Simulation summary

HSE06 with spin–orbit coupling gives conduction-band electrons in gallium arsenide GaAs a maximum power factor divided by relaxation time at 300 K with a Seebeck coefficient magnitude of at least 100 μV/K of 0.98 ×10¹⁰ W/(m K² s).
r2SCAN gives Al₂PSb (I4̄2d, No. 122) a n (E ⊥ c) of 3.009 and a n (E ∥ c) of 3.006.
r2SCAN gives BaSrSi (Pnma) (at 300 K) a median phonon MFP for thermal transport of 18 nm, a median group velocity v_g of the heat carriers of 1.6 km/s and a median phonon lifetime (heat-carrying modes) of 11 ps.
HSE06 with spin–orbit coupling gives positive charge carriers (holes) in lead zirconium oxide PbZrO₃ (P4mm, No. 99) a thermopower S with 1e+18 carriers/cm³ at 600 K of 588 μV K⁻¹, a thermopower S with 1e+19 carriers/cm³ at 600 K of 391 μV K⁻¹, a thermopower S with 1e+20 carriers/cm³ at 600 K of 202 μV K⁻¹ and a thermopower S with 1e+21 carriers/cm³ at 600 K of 69 μV K⁻¹.